According to r2SCAN, cubic Al2Pt (space group Fm-3m) (remark: not checked against measurements) has a bulk ballistic conductance per area at 300 K (along [011]) of 0.890 ×10¹⁵ S/m².

According to harmonic transition-state theory on rev-vdW-DF2, the Si3H8* → SiH3SiH2SiH2* + H* elementary reaction on Si-terminated PtSi ((011) facet, axes b < a < c) with an F precoverage of 5.1 per nm² (1.58 nm² cell) (remark: this method missed its lab check on clean surfaces' barriers) has a log10 of the backward rate constant in s⁻¹ (300 °C, per site at unit coverages) of 9.4.